First-principles data

Within r²SCAN+rVV10, a shorted capacitor of tetragonal (P4mm) BaTiO3 (001) between RuO2-ended SrRuO3(001) electrodes (17 cation planes thick, ending in BaO, cubic perovskite SrRuO3 strained to fit the film, abrupt single-domain model) (remark: not checked against measurements) is found to have a minimum principal strain of the electrode matched to the film (tensile positive) of 1.2 % and a highest eigenvalue of the in-plane strain tensor of the electrode matched to the film (tension positive) of 1.2 %.

a metal-ferroelectric-metal stack of (001)-oriented P4mm PbTiO3 and Pt(001) electrodes at zero bias (17 cation layers, PbO-terminated, -3% biaxial strain, fcc Pt strained to match the film, abrupt interfaces, single domain) was studied in r²SCAN+rVV10 (remark: not checked against measurements), where its minimum principal strain of the electrode matched to the film (tensile positive) equals -4.4 % and its highest eigenvalue of the in-plane strain tensor of the electrode matched to the film (tension positive) equals -4.4 %.

a shorted capacitor of wurtzite Al0.67Sc0.33N (0001) between V-ended VN(111) electrodes (8 cation planes thick, ordered alloy with zigzag chains of the rarer cation, rock-salt VN strained to fit the film, abrupt single-domain model) was studied in r²SCAN+rVV10 (remark: not checked against measurements), where its minimum principal strain of the electrode matched to the film (tensile positive) equals -2.7 % and its highest eigenvalue of the in-plane strain tensor of the electrode matched to the film (tension positive) equals -2.3 %.

a shorted capacitor of wurtzite ZnO (0001) between O-ended RuO2(101) electrodes (8 cation planes thick, rutile RuO2 strained to fit the film, abrupt single-domain model) was studied in r²SCAN+rVV10 (remark: not checked against measurements), where its minimum principal strain of the electrode matched to the film (tensile positive) equals -3.8 % and its highest eigenvalue of the in-plane strain tensor of the electrode matched to the film (tension positive) equals 2.6 %.

an MIM capacitor of t-phase (P42/nmc) ZrO2 (100) with its Ti-terminated TiN(111) top and bottom electrodes shorted (8 cation planes thick, clamped to the polar phase's lattice, pseudocubic indices, fourfold axis in the plane along the polar phase's long axis, rock-salt TiN strained to fit the film, abrupt single-domain model) was studied in r²SCAN+rVV10 (remark: not checked against measurements), where its minimum principal strain of the electrode matched to the film (tensile positive) equals 1.7 % and its highest eigenvalue of the in-plane strain tensor of the electrode matched to the film (tension positive) equals 1.9 %.

Within r²SCAN+rVV10, a shorted capacitor of polar (Pca21) Hf0.5Zr0.5O2 (001) between LaO-ended LaNiO3(001) electrodes (8 cation planes thick, ordered alloy, cubic perovskite LaNiO3 strained to fit the film, abrupt single-domain model, polarization counted from cubic fluorite) (remark: not checked against measurements) is found to have a minimum principal strain of the electrode matched to the film (tensile positive) of -6.2 % and a highest eigenvalue of the in-plane strain tensor of the electrode matched to the film (tension positive) of -2.3 %.

Within r²SCAN+rVV10, a shorted capacitor of monoclinic (P21/c) ZrO2 (001) between Si-ended CoSi2(001) electrodes (8 cation planes thick, clamped to the polar phase's lattice, twofold axis a along the polar phase's long axis, fluorite-type CoSi2 strained to fit the film, abrupt single-domain model) (remark: not checked against measurements) is found to have a minimum principal strain of the electrode matched to the film (tensile positive) of -4.7 % and a highest eigenvalue of the in-plane strain tensor of the electrode matched to the film (tension positive) of -0.7 %.

Within r²SCAN+rVV10, an orthorhombic (Pca2_1) Hf0.5Zr0.5O2(001) ferroelectric capacitor with Mo-terminated MoN(0001) electrodes at zero bias (8 cation layers, ordered cation arrangement, NiAs-type MoN pseudomorphic to the film, single ferroelectric domain, abrupt junctions, P relative to centrosymmetric cubic fluorite) (remark: not checked against measurements) is found to have a minimum principal strain of the electrode matched to the film (tensile positive) of -8.1 % and a highest eigenvalue of the in-plane strain tensor of the electrode matched to the film (tension positive) of 1.9 %.